r2SCAN gives Sr2Mg2Ag3AuZn2 (No. 5) (remark: doubtful: it includes the strain energy of another functional's geometry) a formation energy referenced to the Imm2 phases of SrMgAg2Zn and SrMgAu2Zn of -14.44 meV atom⁻¹. PET-MAD-S 1.6 (machine-learned potential) predicts that SrMgAgAuZn (No. 5) has a formation energy referenced to the Imm2 phases of SrMgAg2Zn and SrMgAu2Zn of -26.8 meV atom⁻¹.